Computed values

B2GP-PLYP-D3(BJ)//ωB97X-D3(BJ) run on gas-phase dissociative electron attachment e⁻ + VCl3(SMe) → VCl2(SMe) + Cl⁻ (remark: not checked against measurements) finished: thermochemical threshold energy at 0 K = 0.27 eV
r2SCAN-D4//ωB97X-D3(BJ) run on gas-phase dissociative electron attachment e⁻ + ScCl3(NHMe2) → ScCl2(NHMe2) + Cl⁻ (remark: not checked against measurements) finished: thermochemical threshold energy at 0 K = 1.85 eV
ωB97M-V//ωB97X-D3(BJ) run on gas-phase dissociative ionization e⁻ + AlMe2(CH2tBu) → AlMe2⁺ + CH2tBu + 2 e⁻ (remark: not checked against measurements) finished: thermochemical threshold energy at 0 K = 9.49 eV
r2SCAN-D4//ωB97X-D3(BJ) run on gas-phase dissociative ionization e⁻ + HNsBu2 → CH3CH2CHNHCH(CH3)CH2CH3⁺ + CH3 + 2 e⁻, parent molecule: di-sec-butylamine finished: thermochemical threshold energy at 0 K = 8.08 eV
ωB97M-V//ωB97X-D3(BJ) run on the gas-phase dissociative ionization e⁻ + ReO2Cl3 → ReOCl3 + O⁺ + 2 e⁻ (remark: not checked against measurements) finished: thermochemical threshold energy at 0 K = 17.99 eV
ωB97M-V//ωB97X-D3(BJ) run on gas-phase dissociative ionization e⁻ + Te(OMe)2 → Te(OMe)⁺ + OCH3 + 2 e⁻ (remark: not checked against measurements) finished: thermochemical threshold energy at 0 K = 10.64 eV
PBE0-D3(BJ)//ωB97X-D3(BJ) run on dipolar dissociation (DD) channel e⁻ + TaF4Cl → F⁻ + [TaF3Cl]⁺ + e⁻ (gas phase) (remark: not checked against measurements) finished: thermochemical threshold energy at 0 K = 10.02 eV
ωB97M-V//ωB97X-D3(BJ) run on gas-phase dissociative ionization e⁻ + SiEt2Cl → SiEtCl + C2H5⁺ + 2 e⁻ (remark: not checked against measurements) finished: thermochemical threshold energy at 0 K = 10.10 eV
PBE0-D3(BJ)//ωB97X-D3(BJ) run on process CF3OCHF2(g) + e⁻ → CF3OCHF(g) + F⁺(g) + 2e⁻, parent molecule: difluoromethyl trifluoromethyl ether finished: thermochemical threshold energy at 0 K = 22.56 eV
r2SCAN-D4//ωB97X-D3(BJ) run on reaction BF(OH)2(g) + e⁻ → BF(OH)⁺(g) + OH⁻(g) + e⁻ (remark: not checked against measurements) finished: thermochemical threshold energy at 0 K = 12.24 eV
r2SCAN-D4//ωB97X-D3(BJ) run on gas-phase ion-pair formation e⁻ + ZnH(SiMe3) → ZnH⁻ + SiMe3⁺ + e⁻ (remark: not checked against measurements) finished: thermochemical threshold energy at 0 K = 8.24 eV
PBE0-D3(BJ)//ωB97X-D3(BJ) run on the gas-phase dissociative electron attachment e⁻ + C2F5Br → CF2BrCF2 + F⁻, parent molecule: bromopentafluoroethane (remark: not checked against measurements) finished: thermochemical threshold energy at 0 K = 1.86 eV
B2GP-PLYP-D3(BJ)//ωB97X-D3(BJ) run on gas-phase electron–SnH3(SiH3) collision process yielding the SnH2(SiH3)⁺ fragment ion, a neutral H atom and 2 free electrons (remark: not checked against measurements) finished: thermochemical threshold energy at 0 K = 10.18 eV
ωB97M-V//ωB97X-D3(BJ) run on gas-phase dissociative ionization e⁻ + Cu(OMe)2 → Cu(OMe) + OCH3⁺ (rearranged) + 2 e⁻ (remark: not checked against measurements; the double hybrid and the other functionals disagree) finished: thermochemical threshold energy at 0 K = 9.64 eV
ωB97M-V//ωB97X-D3(BJ) run on the gas-phase ion-pair formation e⁻ + Mo(NtBu)(NMe2)2 → Mo(NtBu)(NMe2)⁺ + NMe2⁻ + e⁻ (remark: not checked against measurements; a ground state's spin is unsure) finished: thermochemical threshold energy at 0 K = 8.95 eV
r2SCAN-D4//ωB97X-D3(BJ) run on gas-phase dissociative ionization e⁻ + InEt3 → InEt2 + C2H5⁺ + 2 e⁻ (remark: not checked against measurements) finished: thermochemical threshold energy at 0 K = 10.40 eV